First-principles data

r2SCAN+rVV10 predicts that the etch step (*N)2(*NH)Si(OH) + H2O(g) + H2O(g) → (*N)2Si(OH)2···*NH2 + H2O(g) (H2O adding across the Si-N back bond (to *NH), with a second H2O as the proton's relay) on amorphous Si<sub>3</sub>N<sub>4</sub> functionalized with NH<sub>2</sub> (4.3/nm²) and NH (4.3/nm²) (initial Si coordination: O 1.64, N 1.71, N 1.79, N 1.86 Å, cell area 1.16 nm²) (remark: one patch of a glass that a learned potential made; one site of one small amorphous model; other bonds change too; the surface is metastable, as it has a lower form) has a calculated gap of the thin slab with its surface states (at the transition state) of 3.98 eV.
HSE06-D3(BJ)//r2SCAN+rVV10 predicts that the etch step (*Ge)(*Si)(*SiH)GeH + HF(g) → (*Si)(*SiH)GeHF + *GeH (HF breaking the Ge-Ge back bond) on (2×1) Si<sub>0.5</sub>Ge<sub>0.5</sub>(100) with one hydrogen atom chemisorbed on each atom of the surface dimers (bond cleavage at the Ge initially bound to H (1.54 Å), Si (2.40 Å), Si (2.46 Å) and Ge (2.44 Å), the broken bond being 2.44 Å long, 1.22 nm² cell) (remark: its k-points omit Γ, so the gap may be too wide; one random arrangement of the alloy) has a calculated gap of the thin slab with its surface states (before the step) of 2.07 eV, a highest occupied level of the slab (before the step, relative to vacuum) of -5.26 eV, a lowest unoccupied level of the slab (before the step, relative to vacuum) of -3.19 eV, a calculated gap of the thin slab with its surface states (at the transition state) of 1.79 eV and a calculated gap of the thin slab with its surface states (with the products adsorbed) of 2.17 eV.
HSE06-D3(BJ)//r2SCAN+rVV10 gives the etch step (*Si)GeF3 → *SiF + GeF2(g) (GeF2 leaving) on slab of Si(111) whose top-layer atoms are each capped with one H (A<sub>cell</sub> = 1.15 nm²) (remark: its k-points omit Γ, so the gap may be too wide) a calculated gap of the thin slab with its surface states (at the transition state) of 1.81 eV, a calculated gap of the thin slab with its surface states (after the step, with any gaseous product gone) of 1.84 eV and a highest occupied level of the slab (after the step, with any gaseous product gone, relative to vacuum) of -5.50 eV.
HSE06-D3(BJ)//r2SCAN+rVV10 predicts that the reaction BH2* → BH* + H* (decomposition of an adsorbed fragment; the group's H moves to a surface C atom that is bonded to its site) at two bonded surface atoms (C-BH2 and bare C) on otherwise H-covered diamond(110) (A<sub>cell</sub> = 1.07 nm²) (remark: its k-points omit Γ, so the gap may be too wide; the surface rearranged as it relaxed) has a calculated gap of the thin slab with its surface states (before the step) of 2.51 eV, a highest occupied level of the slab (before the step, relative to vacuum) of -4.21 eV and a lowest unoccupied level of the slab (before the step, relative to vacuum) of -1.70 eV.
HSE06-D3(BJ)//r2SCAN+rVV10 predicts that the reaction OH* + AcOH → OAc* + H2O (surface group's replacement) on hydroxylated α-cristobalite SiO<sub>2</sub>(101) (single silanols, 4.9 OH/nm²) (A<sub>cell</sub> = 1.63 nm²) has a calculated gap of the thin slab with its surface states (before the step) of 7.75 eV, a highest occupied level of the slab (before the step, relative to vacuum) of -9.19 eV, a lowest unoccupied level of the slab (before the step, relative to vacuum) of -1.44 eV, a calculated gap of the thin slab with its surface states (at the transition state) of 7.28 eV, a calculated gap of the thin slab with its surface states (after the step, with any gaseous product gone) of 7.25 eV and a highest occupied level of the slab (after the step, with any gaseous product gone, relative to vacuum) of -8.56 eV.
HSE06-D3(BJ)//r2SCAN+rVV10 predicts that the etch step *Mg + *OH + HF(g) → *Mg-F + H2O(g) (HF turning OH into H2O) on hydroxylated MgO(111), with 13.1 bridging OH per nm² (0.91 nm² cell) has a calculated gap of the thin slab with its surface states (before the step) of 3.80 eV, a highest occupied level of the slab (before the step, relative to vacuum) of -4.52 eV, a lowest unoccupied level of the slab (before the step, relative to vacuum) of -0.72 eV, a calculated gap of the thin slab with its surface states (after the step, with any gaseous product gone) of 3.86 eV, a highest occupied level of the slab (after the step, with any gaseous product gone, relative to vacuum) of -4.82 eV and a lowest unoccupied level of the slab (after the step, with any gaseous product gone, relative to vacuum) of -0.95 eV.
r2SCAN+rVV10 gives the reaction C3H8(g) → CH(CH3)2* + H* (dissociative adsorption; CH(CH3)2 goes to the Al atom and H to the N atom) at two bonded surface atoms (bare Al and bare N) on clean (11-20)-oriented AlN surface (A<sub>cell</sub> = 1.07 nm²) (remark: its k-points omit Γ, so the gap may be too wide) a calculated gap of the thin slab with its surface states (before the step) of 4.03 eV, a calculated gap of the thin slab with its surface states (at the transition state) of 3.55 eV and a calculated gap of the thin slab with its surface states (with the products adsorbed) of 3.14 eV.
HSE06-D3(BJ)//r2SCAN+rVV10 predicts that the reaction SiCl2(g) + CH3* → CH2(SiHCl2)* (insertion in a surface bond) at a surface Si atom on otherwise H-covered 4H-SiC(11-20) (a neighbouring C bears H, 1.07 nm² cell) (remark: its k-points omit Γ, so the gap may be too wide) has a calculated gap of the thin slab with its surface states (before the step) of 4.53 eV, a highest occupied level of the slab (before the step, relative to vacuum) of -5.89 eV, a lowest unoccupied level of the slab (before the step, relative to vacuum) of -1.36 eV, a calculated gap of the thin slab with its surface states (at the transition state) of 3.53 eV and a calculated gap of the thin slab with its surface states (with the products adsorbed) of 4.55 eV.
HSE06-D3(BJ)//r2SCAN+rVV10 predicts that the etch step HF(g) → F (on 1 In) + H (on 1 As) (HF splitting its H-F bond, starting over In and As) on bare (110) surface of InAs (A<sub>cell</sub> = 1.57 nm²) (remark: its k-points omit Γ, so the gap may be too wide) has a calculated gap of the thin slab with its surface states (before the step) of 1.99 eV, a highest occupied level of the slab (before the step, relative to vacuum) of -5.53 eV, a lowest unoccupied level of the slab (before the step, relative to vacuum) of -3.55 eV, a calculated gap of the thin slab with its surface states (at the transition state) of 1.98 eV and a calculated gap of the thin slab with its surface states (with the products adsorbed) of 1.99 eV.
HSE06-D3(BJ)//r2SCAN+rVV10 gives the etch step *AlF + HF(g) → *AlF-F + H (on 1 O) (HF splitting its H-F bond; once the site has reacted with 1 HF) on unterminated a-Al<sub>2</sub>O<sub>3</sub> slab (at a site with one Al that starts bonded to F at 1.66, O at 1.71, O at 1.79 and O at 1.83 Å, 1.11 nm² cell) (remark: one patch of a glass that a learned potential made) a calculated gap of the thin slab with its surface states (before the step) of 5.47 eV, a highest occupied level of the slab (before the step, relative to vacuum) of -8.33 eV, a lowest unoccupied level of the slab (before the step, relative to vacuum) of -2.86 eV, a calculated gap of the thin slab with its surface states (at the transition state) of 5.50 eV and a calculated gap of the thin slab with its surface states (with the products adsorbed) of 5.48 eV.
r2SCAN+rVV10 gives the reaction TiCl4 → TiCl3* + Cl* (dissociative adsorption) on monoclinic HfO<sub>2</sub>(-111), bare (A<sub>cell</sub> = 1.31 nm²) a calculated gap of the thin slab with its surface states (before the step) of 4.52 eV, a calculated gap of the thin slab with its surface states (at the transition state) of 2.38 eV and a calculated gap of the thin slab with its surface states (with the products adsorbed) of 2.53 eV.
HSE06-D3(BJ)//r2SCAN+rVV10 gives the etch step F2(g) → F (on a further Ge) + F (on a further H), with the surface's Ge-Ge and Ge-H parted, which frees HF, with the surface's Ge-Ge formed (the first reaction of F2 near the Ge-Ge back bond of (*Ge)(*GeH)GeF2; once the site has reacted with 1 HF) on Ge(110), with one H on each top Ge atom (1.36 nm² cell) (remark: its k-points omit Γ, so the gap may be too wide) a calculated gap of the thin slab with its surface states (before the step) of 2.41 eV, a highest occupied level of the slab (before the step, relative to vacuum) of -5.42 eV, a lowest unoccupied level of the slab (before the step, relative to vacuum) of -3.01 eV and a calculated gap of the thin slab with its surface states (with the products adsorbed) of 1.82 eV.
HSE06-D3(BJ)//r2SCAN+rVV10 predicts that the etch step *Ge + *OH + HCl(g) → *Ge-Cl + H2O(g) (HCl turning OH into H2O; once the site has reacted with 1 HCl) on bare GeO<sub>2</sub> rutile (110) (A<sub>cell</sub> = 1.07 nm²) (remark: sensitive to the slab's thickness) has a calculated gap of the thin slab with its surface states (before the step) of 3.54 eV, a highest occupied level of the slab (before the step, relative to vacuum) of -9.05 eV, a lowest unoccupied level of the slab (before the step, relative to vacuum) of -5.51 eV, a calculated gap of the thin slab with its surface states (at the transition state) of 3.57 eV, a calculated gap of the thin slab with its surface states (after the step, with any gaseous product gone) of 3.26 eV and a highest occupied level of the slab (after the step, with any gaseous product gone, relative to vacuum) of -9.29 eV.
HSE06-D3(BJ)//r2SCAN+rVV10 gives the etch step SOCl2(g) → Cl (on 1 Sn) + SOCl (on 1 O and 1 Sn) (SOCl2 breaking its S-Cl bond) on bare rutile SnO2(110) (1.29 nm² cell) (remark: sensitive to the slab's thickness) a calculated gap of the thin slab with its surface states (before the step) of 2.37 eV, a highest occupied level of the slab (before the step, relative to vacuum) of -8.66 eV, a lowest unoccupied level of the slab (before the step, relative to vacuum) of -6.29 eV and a calculated gap of the thin slab with its surface states (with the products adsorbed) of 2.17 eV.
HSE06-D3(BJ)//r2SCAN+rVV10 predicts that the etch step SOCl2(g) → Cl (on 2 Ga) + SOCl (on 1 Ga and 1 O) (SOCl2 breaking its S-Cl bond) on bare (010) surface of β-Ga<sub>2</sub>O<sub>3</sub> (A<sub>cell</sub> = 1.37 nm²) (remark: the surface is metastable, as it has a lower form) has a calculated gap of the thin slab with its surface states (before the step) of 3.06 eV, a highest occupied level of the slab (before the step, relative to vacuum) of -7.21 eV, a lowest unoccupied level of the slab (before the step, relative to vacuum) of -4.16 eV, a calculated gap of the thin slab with its surface states (at the transition state) of 1.86 eV and a calculated gap of the thin slab with its surface states (with the products adsorbed) of 3.11 eV.
HSE06-D3(BJ)//r2SCAN+rVV10 gives the reaction H2O → OH* + H* (dissociative adsorption) on bare anatase TiO<sub>2</sub>(101) (A<sub>cell</sub> = 1.16 nm²) a calculated gap of the thin slab with its surface states (before the step) of 4.04 eV, a highest occupied level of the slab (before the step, relative to vacuum) of -8.58 eV, a lowest unoccupied level of the slab (before the step, relative to vacuum) of -4.55 eV, a calculated gap of the thin slab with its surface states (at the transition state) of 3.97 eV and a calculated gap of the thin slab with its surface states (with the products adsorbed) of 4.03 eV.
HSE06-D3(BJ)//r2SCAN+rVV10 predicts that the reaction AsH2C(CH3)3(g) + Cl* → AsHC(CH3)3* + HCl(g) (exchange with a surface group; the molecule's H atom bonds to the surface group's Cl atom, and the rest of the molecule stays on the surface) at a surface Ga atom on otherwise clean GaP(110) (a neighbouring P bears H, 1.25 nm² cell) (remark: its k-points omit Γ, so the gap may be too wide) has a calculated gap of the thin slab with its surface states (before the step) of 2.39 eV, a highest occupied level of the slab (before the step, relative to vacuum) of -6.27 eV, a lowest unoccupied level of the slab (before the step, relative to vacuum) of -3.88 eV, a calculated gap of the thin slab with its surface states (after the step, with any gaseous product gone) of 2.06 eV, a highest occupied level of the slab (after the step, with any gaseous product gone, relative to vacuum) of -5.55 eV and a lowest unoccupied level of the slab (after the step, with any gaseous product gone, relative to vacuum) of -3.49 eV.